DFT results

crystal; space group; functional; result
CoWP2O8; P21/m, #11; r2SCAN+U; "hole mass (along a) 3.3 m_e; hole mass (along b) 12 m_e"
PbBaTeO6; P312, #149; r2SCAN; "hole mass (in the ab plane) 7.8 m_e; hole mass (along c) 6.7 m_e"
TiBiBO5; C2/c, #15; r2SCAN; "hole mass (along b) 0.74 m_e; hole mass (at 12° from the normal to the bc plane) 1.0 m_e; hole mass (at 12° from c) 2.6 m_e"
C12H14N4O6Zn; P-1, #2; r2SCAN+rVV10; "hole mass (at 19° from c) 2.3 m_e; hole mass (at 7° from b) 5.9 m_e; hole mass (at 17° from the normal to the bc plane) 45 m_e"
TeO2; Fdd2, #43; r2SCAN; "hole mass (along c) 1.2 m_e; hole mass (along b) 2.8 m_e; hole mass (along a) 5.5 m_e"
MgPdTeO6; P-31c; r2SCAN; "hole mass (in the ab plane) 4.8 m_e; hole mass (along c) 2.1 m_e"
C14H13IN2PdS; P-1, #2; r2SCAN+rVV10; "hole mass (at 12° from [1−1−1]) 3.3 m_e; hole mass (at 14° from [01−1]) 13 m_e; hole mass (at 25° from [110]) 26 m_e"
GaCl3; C2/m, #12; r2SCAN+rVV10; "hole mass (along b) 1.8 m_e; hole mass (at 4° from c) 8.3 m_e; hole mass (at 4° from the normal to the bc plane) 15 m_e"
Ba3Sn2P4; P21/c; r2SCAN+rVV10; "hole mass (at 13° from [10−1]) 1.2 m_e; hole mass (along b) 2.9 m_e; hole mass (at 13° from [101]) 3.2 m_e"
Ti2ZrPb3O9; Cm, #8; r2SCAN; "hole mass (along b) 0.47 m_e; hole mass (at 32° from the normal to the ab plane) 0.50 m_e; hole mass (at 32° from a) 1.2 m_e"
CrYO4; I4122, #98; r2SCAN+U; "hole mass (in the ab plane) 11 m_e; hole mass (along c) 2.9 m_e"
Ag2Ca3Br8; C2/m, #12; r2SCAN+rVV10; "hole mass (along b) 4.2 m_e; hole mass (at 4° from the normal to the bc plane) 6.0 m_e; hole mass (at 4° from c) 10 m_e"
C28H24O4S4; P-1, #2; r2SCAN+rVV10; "hole mass (at 8° from [101]) 2.5 m_e; hole mass (at 14° from [10−1]) 4.9 m_e"
TaLiO2; P63/mmc, #194; r2SCAN; "hole mass (in the ab plane) 0.57 m_e; hole mass (along c) 1.5 m_e"
ZnCd2MgTe4; I-4, #82; r2SCAN+rVV10; "hole mass (in the ab plane) 0.66 m_e; hole mass (along c) 0.66 m_e"
BaAs; Immm, #71; r2SCAN+rVV10; "hole mass (along a) 0.40 m_e; hole mass (along c) 0.55 m_e; hole mass (along b) 0.76 m_e"
InTa3O9; P21/m; r2SCAN; "hole mass (along b) 1.6 m_e; hole mass (at 31° from c) 2.0 m_e; hole mass (at 31° from the normal to the bc plane) 12 m_e"
Ba4Sm2Cu2O9; P-4n2; r2SCAN; hole mass (along c) 0.37 m_e
NpY2LaO8; P2/m, #10; r2SCAN; "hole mass (along c) 0.56 m_e; hole mass (normal to the bc plane) 8.9 m_e; hole mass (along b) 10 m_e"
Sn2Na2RbBr7; Imm2, #44; r2SCAN+rVV10; "hole mass (along a) 0.13 m_e; hole mass (along c) 0.15 m_e"
PuMgO4; P21/c, #14; r2SCAN; "hole mass (along b) 3.5 m_e; hole mass (at 9° from c) 3.8 m_e; hole mass (at 9° from the normal to the bc plane) 9.3 m_e"
Ga2Se3; I41md, #109; r2SCAN+rVV10; "hole mass (in the ab plane) 0.65 m_e; hole mass (along c) 2.2 m_e"
In2Ba3P4; Pnnm, #58; r2SCAN+rVV10; "hole mass (along c) 0.22 m_e; hole mass (along b) 0.68 m_e; hole mass (along a) 6.2 m_e"
WHBr6; P-1, #2; r2SCAN+U+rVV10; "hole mass (at 5° from [111]) 1.8 m_e; hole mass (at 16° from [01−1]) 3.7 m_e; hole mass (at 12° from a) 6.6 m_e"